Computed values

tetragonal AuNi (0 0 1) (P4/nmm), 6.9 Å thick film
functional: r²SCAN+rVV10
near-Fermi-level density of states (DOS, window half-width ≈ 0.2 eV): 0.770 states/eV per atom
spin polarisation in the vicinity of the Fermi level: -60.42 %
maximum local spin moment: 0.820 Bohr magnetons
orbital moment of the most magnetic element: 0.071 Bohr magnetons